We ran r2SCAN+SOC on CaPt2GeSi (space group P4/nmm) and found that its heat of formation is -0.91 eV/atom.